We ran HSE on MoTa(010) in C2/m, #12 (6.8 Å thick film) and found that its calculated band-gap energy is 0.00 eV.
When Mo$_3$Ta$_4$ in R$\bar{3}$m, #166 is calculated with HSE, the calculated band-gap energy is 0.00 eV.
We ran HSE12s on the (11-20) surface of Ag3Cu2Al3 in R3m (5.7 Å film) and found that its calculated band-gap energy is 0.00 eV.
We ran r²SCAN on PdWNb$_6$ in I4/mmm, #139 and found that its calculated band-gap energy is 0.00 eV.
We ran HSE on Tl$_4$SSe(010) in C2/m, #12 (8.7 Å thick film) and found that its calculated band-gap energy is 0.88 eV.
When Au$_2$Pd$_8$Te(110) in C2/m, #12 (11.6 Å thick film) is calculated with HSE, the calculated band-gap energy is 0.00 eV.
When HgAgCuSiS$_4$ in I$\bar{4}$, #82 is calculated with HSE, the calculated band-gap energy is 1.40 eV.
We ran GGA-PBEsol on the (111) surface of Rb₂PdI₆ in Fm3̄m, No. 225 (6.4-Å-thick slab) and found that its calculated band-gap energy is 0.36 eV.
When K$_2$HOBr(100) in P2$_1$/m, #11 (6.3 Å thick film) is calculated with HISS+SOC, the calculated band-gap energy is 5.29 eV.
When In$_4$RbI$_5$(100) in I4/m, #87 (10.9 Å thick film) is calculated with GGA-PBEsol, the calculated band-gap energy is 1.84 eV.
When Zn$_6$Y$_2$Ge$_3$(10$\bar{1}$0) in P$\bar{6}$2m, #189 (19.4 Å thick film) is calculated with r²SCAN+rVV10, the calculated band-gap energy is 0.00 eV.
We ran GGA-PBEsol on PdMnYSi$_2$(100) in I$\bar{4}$m2, #119 (8.0 Å thick film) (remark: doubtful) and found that its calculated band-gap energy is 0.00 eV.
When Mo$_5$W$_7$(100) in C2/m, #12 (6.7 Å thick film) is calculated with r²SCAN, the calculated band-gap energy is 0.00 eV.
We ran PBEsol+D3 on HgCdMg$_2$Te$_4$ in I$\bar{4}$, #82 and found that its calculated band-gap energy is 1.08 eV.
When the (100) surface of MgHg4Se5 in I-4m2 (8.7 Å film) is calculated with HSE, the calculated band-gap energy is 1.52 eV.
We ran r²SCAN on a (110) slab of yttrium tantalate (YTaO$_4$) in I4$_1$md, #109 (7.3 Å thick film) and found that its calculated band-gap energy is 4.10 eV. Experiment gives bulk YTaO4 (phase not stated) an optical gap of 5.0 eV (luminescence excitation spectrum).